Calculated properties

Compound & Case & Functional & Remark & net Si gain per ALD cycle at a substrate temperature of 400 °C [atoms/nm²] & net Zr gain per ALD cycle at a substrate temperature of 400 °C [atoms/nm²] \\
\hline
thermal ALD of ZrSi2 on Si-terminated ZrSi2(021) (axes c < a < b) from Zr(CH3O)(MeCp)2(CH3), then SiH3CH3 & doses: 10 Pa for 2 s then 100 Pa for 10 s, with 5 s purges & a mean-field microkinetic model on r2SCAN+rVV10//rev-vdW-DF2 (worse than guessing on published processes) & this model missed its lab check; the model has no sink for the precursor's carbon, so any that stays limits growth; no growth of ZrSi2, with solid C favoured; that may be false, as this functional puts deposition too far uphill & 0.00 & 0.00 \\